Simulation summary

Task: estimate the Meep, on r²SCAN result for MnRu in Pm-3m.
Answer: contrast of the mask's dense lines 91.8 % and mask's difference in best focus between two pitches 14.6 nm

Task: estimate the an independent-particle absorption spectrum (r²SCAN, shifted to HSE06's gap) result for GaAl3N4 in Pm.
Answer: theoretical height of the onset of absorption above the band gap 0.03 eV, birefringence at 589 nm 0.037 and refractive index at 589 nm 2.08

Task: estimate the DFT (r2SCAN) result for a (211) slab of Mo2Si in I4/mcm.
Answer: surface energy 2.5 J/m²

Task: estimate the DFT (r2SCAN) result for a (21-30) slab of Fe3AlSi2 in P6/mmm.
Answer: work function 4.1 eV

Task: estimate the HSEsol result for Ti5Nb2O14 in Cmmm.
Answer: volume 11 Å³ per atom

Q: What does DFT (r2SCAN) give for Sc2RhIn in P4/mmm?
A: The spread of the superconducting gap over the Fermi surface in r2SCAN, with any correction for spin-orbit coupling is 166 %, the London penetration depth without defects in r2SCAN, with any correction for spin-orbit coupling is 61 nm, the coherence length without defects in r2SCAN, with any correction for spin-orbit coupling is 193 nm, the product of λ and the phonons' mean square energy is 124 meV² and the logarithmic mean energy of the phonons that couple in r2SCAN, with any correction for spin-orbit coupling is 9.8 meV.

Q: What does DFT (r2SCAN) give for GdAg2In in Fm-3m?
A: The largest atomic moment is 7.13 μB, the magnetisation is 0.00 T, the size of the spin polarisation at Fermi level is 0.00 % and the lead of parallel spins over the best other order is -14 meV per magnetic atom.

Q: What does r²SCAN with independent particles and HSE06's gap, where absorption reaches 1 per μm give for ZnSn3Nb2O9 in Cm (gap: HSE06, wavelength: 589, thickness: 500) (remark: by direct transitions alone, 0.69 eV above the indirect gap)?
A: The photon energy at which absorption reaches 1 per μm is 3.24 eV.

Task: estimate the r²SCAN+rVV10 result for Ca3CdTe4 in P-43m.
Answer: largest coupling of a longitudinal thickness vibration 2.3 %, largest longitudinal piezoelectric strain coefficient 18.7 pC/N, largest longitudinal piezoelectric stress coefficient 0.24 C/m², largest transverse coefficient e31,f of a clamped film 0.29 C/m², largest longitudinal piezoelectric voltage coefficient 269.8 mV m/N and largest harvesting figure e31,f²/ε 1.3 GPa

Task: estimate the r²SCAN's bands fitted to HSE06's (with spin-orbit coupling) result for Sr4ZrN4 in P-1.
Answer: band gap of the bands used, in HSE06 with spin-orbit coupling 1.76 eV

Q: What does G₀W₀@r²SCAN, with spin-orbit coupling where it matters, at 300 K give for ZnGa2GeN4 in I-42m?
A: The density-of-states mass of the holes by G0W0 is 1.15 mₑ.

Task: estimate the r²SCAN+U with independent particles and HSE06's gap result for wolframite-type manganese molybdate in P2/c (gap: HSE06, wavelength: 365, thickness: 500).
Answer: spread of the onset of absorption between polarisations 0.14 eV, absorption coefficient at 365 nm 30.83 per μm, limiting solar efficiency of a film 500 nm thick 8.4 % and electronic permittivity by independent particles 6.17

Q: What does DFT (r2SCAN) give for BaGdPd2P2 in P6_3/mmc (remark: the magnetic order is undecided)?
A: The net magnetic moment is 0.0 μB per atom.

Q: What does DFT (r2SCAN) give for Ti3GaN in Pm-3m?
A: The net magnetic moment is 0.0 μB per atom.

Q: What does QSGW with the vertex give for HgP2 in P-3m1?
A: The band gap by QSGW with the vertex is 0.81 eV and the least direct gap by QSGW with the vertex is 1.13 eV.

Q: What does DFT (r2SCAN) give for Ca3YPd4 in Pm?
A: The formation energy is -0.7 eV per atom.

Q: What does r²SCAN+rVV10 give for NiRh2Se4 in C2/m?
A: The formation energy is -0.4 eV per atom.

Q: What does DFT (r2SCAN) give for ZrWMo in Imma?
A: The density is 11.17 g/cm³, the energy above competing phases is 4 meV/atom, the cohesive energy is 6.56 eV/atom and the states at Fermi level is 0.46 per eV per atom.

Task: estimate the DFT (r2SCAN) result for AgCd2AlTe4 in I-42m.
Answer: volume 33 Å³ per atom

Task: estimate the DFT (r2SCAN) result for In3SnO6 in R-3 (non-spin-polarized).
Answer: formation energy -1.7 eV per atom

Q: What does DFT (r2SCAN) give for CaTi3Bi4 in Fmmm?
A: The mean ε2 of the transitions between bands from 800 to 2500 nm is 26.9, the mean absorption of a small sphere in water from 700 to 1350 nm is 3.6 μm² per μm³ and the mean absorption of a small sphere in water from 400 to 700 nm is 14.2 μm² per μm³.

Q: What does PBE0 give for tristrontium aluminate in R-3?
A: The net magnetic moment is 0.0 μB per atom.

Task: estimate the DFT (r2SCAN) result for Th2PbC in P63/mmc.
Answer: formation energy -0.5 eV per atom

Task: estimate the r²SCAN+rVV10 result for Pt7Cu5 in Pmm2.
Answer: shear modulus 76 GPa and Young's modulus 205 GPa